{"compound": "gaseous Te(iPr)2", "system": "name: diisopropyltellurium", "method": "ωB97M-V//ωB97X-D3(BJ)", "remark": "the ion is at best metastable", "tellurium 5p content of the orbital containing the added electron in the fragmented negative ion [%]": 93, "RMS orbital radius r_rms of the additional electron in the fragmented negative ion [Å]": 1.9}